Simulation summary

Calculations on BeInAlTeSe3 in P1 (at 6 GPa) with DFT-r2SCAN yield an average volume per atom of 23 Å³/atom.

Calculations on NbCdI4 in C2/m with vdW-DF-cx yield an average volume per atom of 33 Å³/atom.

With DFT-PBEsol, we obtain for Sr2NiAl in R3m a formation enthalpy of -0.2 eV atom⁻¹.

With rMS-RPBEl, we obtain for Mg3Zn3S2Se2Te2 in P1 (remark: doubtful: it includes the strain energy of another functional's geometry) an energy of mixing ΔE_mix (reference states: Zn3SSeTe and Mg3SSeTe, both in space group Cm) of 33.91 meV atom⁻¹.

With DFT-r2SCAN, we obtain for TiPd7 in Fm-3m ((001) plane strained biaxially by -1.5%) a mean density of states in a window of roughly ±0.2 eV centred on EF of 0.978 states/eV per atom, a strain energy Es of 3.321 meV atom⁻¹ and a direction-averaged in-plane stress σip (positive for tension) of -2.686 GPa.

With RPA@r²SCAN, we obtain for CdAgRhH6 in F-43m a formation enthalpy of 0.1 eV atom⁻¹.

Calculations on VMoSSe3 in P3m1 with DFT (LDA) yield a mean density of states in a window of roughly ±0.2 eV centred on EF of 0.318 states/eV per atom, a spin polarisation near the Fermi level of -20.19 % and a largest on-site spin moment of 0.830 μ_B.

With DFT-HSE06, we obtain for Si3GeSn2 in P3m1 a lowest optical phonon frequency at Γ (imaginary shown as negative) of 55.17 cm-1.

With DFT-PBEsol, we obtain for Ti4GaC2S in P-6m2 (remark: without LO-TO splitting) a maximum zone-center phonon frequency (no LO-TO splitting) of 647 cm-1.

Calculations on In2AlAs2P in Cm with DFT-r2SCAN yield a lowest optical phonon frequency at Γ (imaginary shown as negative) of 63.32 cm-1, an average lattice thermal conductivity at 300 K of 20.21 W/(m·K) and a mean κ_lat of the monoisotopic crystal at T = 300 K of 20.25 W/(m·K).

With LAK, we obtain for rock-salt BaSe a formation enthalpy of -2.3 eV atom⁻¹. Measurements on BaSe (Fm-3m) find a formation enthalpy of -89 kcal/mol (298.15 K).

With PET-OMat-S (machine-learned potential), we obtain for Hg2Cd3S5 in R3m (remark: without LO-TO splitting) a maximum zone-center phonon frequency (no LO-TO splitting) of 276 cm-1.

Calculations on In3Al2P4Bi in R3m with r²SCAN+rVV10 yield a formation enthalpy of -0.3 eV atom⁻¹.

Calculations on Sc3FeRh2 in P4/mmm with DFT-HSE06 (remark: doubtful; without LO-TO splitting) yield a maximum zone-center phonon frequency (no LO-TO splitting) of 313 cm-1.

Calculations on RbK2Ag3Sb2 in R-3m with DFT-HSE06 yield a calculated direct band gap of 1.749 eV.

Calculations on AcLuSe3 in Cmcm with DFT-r2SCAN yield a conduction-band effective mass of 0.48 m₀.